DFT results

At the ωB97X-D3(BJ) level, gaseous Pt(acac)2 (acac: acetylacetonate) shows a dipole moment of 0.00 D.

According to r2SCAN-D4//ωB97X-D3(BJ), the gas-phase dissociative electron attachment e⁻ + ZrCl3(NHMe) → ZrCl2(NHMe)⁻ + Cl (remark: not checked against measurements) has a thermochemical threshold energy at 0 K of 4.35 eV.

According to scalar-relativistic r2SCAN, an isolated Rb⁰–Ag⁰ atom pair (lowest electronic state found, unrestricted calculation) has an expectation value of S² (0.7 Å apart) of 2.01, an expectation value of S² (0.8 Å apart) of 0.00, an expectation value of S² (0.9 Å apart) of 0.00, an expectation value of S² (1 Å apart) of 0.00, an expectation value of S² (1.1 Å apart) of 0.00 and an expectation value of S² (1.2 Å apart) of 0.00.

At the PBEsol ΔSCF on r2SCAN+rVV10 geometries level, a surface Zr atom (bonded to 6 O, and to N of the adsorbate; 1.1 Å below the adsorbate-free surface's top heavy atom) beside intact adsorbed aniline on ZrO2(-111) (monoclinic, clean surface) (θ = 0.75 nm⁻²) (remark: its lab check passed, but had no case like this; its calibration, in a metal, may not carry over; less sure for a transition metal in a compound) shows a core-level Zr 3d5/2 binding energy (from the vacuum level of the adsorbate-free surface, calibrated to one measured line) of 186.50 eV.

At the GGA-PBEsol level, polar orthorhombic (Pca21) HfO2 with Sc on 9.38% of the cation sites and P on 9.38% of the cation sites (stress-free, one quasi-random Hf26Sc3P3O64 cell, single domain, axis 1 the long one and 3 along the polarization as counted from fluorite) (remark: not checked against measurements; functionals disagree widely) shows a piezoelectric constant e33 of -0.49 C/m².

At the PBEsol + Boltzmann transport level, bcc W(110) roughened by 0.75 monolayer of its own atoms on random lattice sites (configurational average (2 samples), supercell area A = 114 Å²) (remark: the same calculation in r2SCAN missed its lab check) shows a diffuseness 1 - p of electron scattering (share of drift momentum lost, 0 if specular) of 0.643, an added resistivity times thickness per surface of a thick film (averaged over current directions) of 8.63 μΩ cm nm, an added resistivity times thickness per surface of a thick film (current along [001]) of 10.49 μΩ cm nm and an added resistivity times thickness per surface of a thick film (current along [1-10]) of 6.77 μΩ cm nm.

According to B3LYP-D4/C-PCM with 12 explicit outer waters, aqueous [Ni(C4H4NO2)(H2O)5]⁺ (octahedral, triplet, ligand bound by 1 amide N; ligand, in any protonation state: succinimidate) has a mean bond length from Ni to the ligand's amide N of 2.106 Å, a mean bond length from Ni to water of 2.116 Å, a number of hydrogen bonds donated to the outer waters of 8 and a number of hydrogen bonds accepted from the outer waters of 6.

At the RPBE//r2SCAN+rVV10 level, (1,3-cyclohexadiene)(p-cymene)ruthenium adsorbed on pristine Ru(0001) (slab cell with a surface area of 1.01 nm²) (remark: not checked against measurements; crowded by its periodic images; the adsorbed molecule has a nearly broken bond) shows a molecular adsorption energy (negative if bound) of 1.03 eV.

According to PBE0-D3(BJ) on r2SCAN+rVV10 geometries, one He atom in vitreous HfO2 (site of lowest insertion energy in one supercell, nearest atom of the unperturbed glass 2.57 Å from its center, tightest contact He–O 2.60 Å) (remark: not checked against measurements; a learned potential made the glass) has a solution energy (from the free gas, negative if bound) of 0.07 eV.

According to transition-state theory on HSE06-D3(BJ)//r2SCAN+rVV10 with a ωB97M-V cluster correction, the reaction SiH4(g) → SiH3* + H* (dissociative adsorption) at the two atoms of one dimer (bare Si and bare Si) on bromine-passivated (2×1) reconstruction of the silicon (001) surface, outside the reaction site (lateral cell area of 2.36 nm²) (remark: r2SCAN+rVV10 missed its lab check on barriers) has a log10 of the rate constant of crossing the barrier in s⁻¹ (from the adsorbed state, 800 °C) of 10.7 and a log10 of the rate constant of crossing the barrier in s⁻¹ (from the adsorbed state, 1000 °C) of 10.9.

At the r2SCAN+rVV10 on rescaled rev-vdW-DF2 geometries level, outward diffusion of F at the Si-terminated Mo3Si(110) surface (1.5 F atoms/nm², from its most stable site 2.15 to 4.3 Å deep to that up to 2.15 Å deep) (remark: not checked against measurements) shows an overall barrier (without zero-point energy) of 0.52 eV.

According to transition-state theory on r2SCAN+rVV10, the reaction Si-O + NH3 → Si-NH2 + H-O of one molecule with one Si-O bond in organosilicate glass (SiCOH) with 25% of the bridging O atoms replaced by CH2 (Si32C16O48H32 supercell) (local geometry of one site selected for a low transition state: Si–O 1.62 Å, Si–O–Si 162°, 4 O nearest neighbours at the attacked Si, 2 Si at the leaving O) (remark: not checked against measurements; the glass is a bond-switching model; no tunnelling or back reaction) has a log10 of the prefactor in s⁻¹ (including the zero-point term, 900 °C) of 13.1.